According to r2SCAN meta-GGA, O6 Si2 Ti1 in C2 (+5.4% shear strain between [001] and [010]) has a mean nearest-neighbour (NN) spacing of 1.639 Å, a smallest first-neighbour distance of silicon of 1.615 Å and a longest center-to-vertex distance in the Si coordination polyhedron of 1.626 Å.
At the r2SCAN meta-GGA level, 15R-zinc sulphide shows a ΔE relative to P3m1 of 0.61 meV atom⁻¹.
At the PBEsol+DMFT level, Y2MnNi4P3 in P-4m2 shows a largest lasting magnetic moment of any d shell in the paramagnetic regime of 3.287 μ_B and a largest equal-time local magnetic moment of any d shell of 3.486 μ_B.
According to PET-MAD-S 1.6 (machine-learned potential), Be1 Hg2 Mg1 Te4 in P3m1 has a softest optical mode frequency at q = 0 (negative if unstable) of 20.86 cm^-1.